First-principles data

| Formula | System | Theory | Remark | Result |
|---|---|---|---|---|
| gaseous TiCl2(NEt2) | name: dichloro(diethylamido)titanium | binary-encounter-Bethe (BEB) theory on G0W0 levels//ωB97X-D3(BJ) | not checked against measurements | total electron-impact ionization cross section at 10 eV 0.170 Å²; total electron-impact ionization cross section at 12 eV 0.732 Å²; total electron-impact ionization cross section at 15 eV 3.54 Å²; total electron-impact ionization cross section at 20 eV 9.17 Å²; total electron-impact ionization cross section at 30 eV 17.0 Å²; total electron-impact ionization cross section at 50 eV 23.2 Å² |
| a-La<sub>2</sub>O<sub>3</sub>/a-HfO<sub>2</sub> interface with a nearby oxygen vacancy | 1.2 Å into the amorphous La2O3 from interface 1, at a site bonded to 1 Hf + 3 La | HISS | one site in one model; the same calculation in HSE06 missed its lab check | thermodynamic transition level ε(+1/0) relative to the valence band maximum of amorphous La<sub>2</sub>O<sub>3</sub> 4.12 eV |